Computed values

ZrCu$_{2}$Ni$_{2}$Ga (No. 44) was studied in HSE06 (remark: doubtful: the cell and its end members may not have kept one structure), where its enthalpy of mixing ΔH$_{mix}$ from the F-43m end members ZrNi$_{4}$Ga and ZrCu$_{4}$Ga equals -30.18 meV atom⁻¹.
Within PBEsol, CsRbMg$_{2}$P$_{2}$ (No. 99) is found to have an average volume per atom of 27.2 Å^3/atom.
Within AM05, BaCu2Bi2 (P4/nmm) is found to have a heat of formation of -0.33 eV per atom.
Within r2SCAN, In3Ga2P2Bi3 (C2) is found to have an average volume per atom of 30.3 Å^3/atom.
Within r2SCAN, Sc$_{2}$Ta$_{3}$TiFe$_{6}$ (No. 107) is found to have an average DOS within approximately ±0.4 eV of the Fermi level of 0.506 states/eV per atom, a spin polarization near the Fermi level of 42.92 %, a highest zone-center phonon frequency of the computed cell of 317.7 cm-1, a maximum local spin moment of 1.188 μ_B and an enthalpy of mixing ΔH$_{mix}$ from the P4/mmm end members ScTi$_{2}$Fe$_{3}$ and ScTa$_{2}$Fe$_{3}$ of -7.645 meV atom⁻¹.
Within PET-MAD-S 1.6 (machine-learned potential), K$_{3}$ZnF$_{6}$ (No. 2) (-3% biaxial strain in the (001) plane) (remark: without LO-TO splitting) is found to have a maximum zone-center phonon frequency (no LO-TO splitting) of 492 cm-1.
Sc$_{4}$YN$_{5}$ (No. 71) was studied in LDA, where its average volume per atom equals 11.5 Å^3/atom.
TaInS$_{2}$ (No. 187) (+2.4% uniaxial strain along [0001]) was studied in PBEsol, where its phonon-limited resistivity along the c axis at 300 K equals 44.98 μΩ cm and its electron mean free path (EMFP) at 300 K equals 6.941 nm.
Within r2SCAN+D3(BJ), Hf$_{2}$GeS$_{4}$Se$_{2}$ (No. 8) (-1% uniaxial strain along [010]) is found to have a mean lateral strain ε$_{lat}$ of 0.224 %.
When YAlO3 (perovskite, Pnma) is measured, the formation enthalpy is -1813.4 kJ/mol (298 K). cubic perovskite YAlO3 (Pm-3m) was studied in LDA, where its heat of formation equals -3.61 eV per atom.
Within BEEF-vdW, ordered Si$_{0.5}$Ge$_{0.5}$ (No. 164) (+1.5% biaxial strain in the (0001) plane, other dimensions held) is found to have a strain energy of 5.417 meV atom⁻¹ and a mean in-plane normal stress in the tension-positive convention of 2.639 GPa.
Zr$_{2}$O (No. 162) was studied in r2SCAN, where its electrical resistivity at 300 K equals 45.3 μΩ cm.